Simulation summary

Within hybrid DFT (HSE06), Cs2PoOF4 (Cmcm) is found to have a calculated band gap of 6.34 eV.